Simulation summary

MoN₂Na₄OS [P1] by HSE06 (remark: doubtful: the cell and its end members may not have kept one structure) -> mixing enthalpy with respect to P1̄ Na₄MoN₂O₂ and P1̄ Na₄MoN₂S₂ 8.536 meV/atom